Computed values

Formula	Case	Theory	Remark	¹¹⁵In nuclear quadrupole coupling constant (C_Q) [MHz]
non-crystalline In–Ga–Zn oxide with [In]:[Ga]:[Zn] = 2:1:1	In atom (bonded to 6 O at 2.06 to 2.56 Å), undefected host, quenched structure no. 4	HSE06 on r²SCAN geometries	such values missed their lab check, which had only other elements; a learned potential made the glass	293